DFT results

We ran optB86b-vdW on r²SCAN geometries on Li impurity in RuSi [Pm-3m, No. 221] (rich limits from the elemental reference phases or the onset of spontaneous vacancy formation, neglecting secondary compound phases) (remark: the same calculation in r2SCAN missed its lab check; this route is in doubt) and found that its equilibrium E_a for Ru-vacancy-assisted diffusion from the ground-state site, Ru-rich is 7.12 eV and its Si-rich equilibrium activation enthalpy of diffusion via V_Ru, with its most stable site as the zero of energy is 5.32 eV.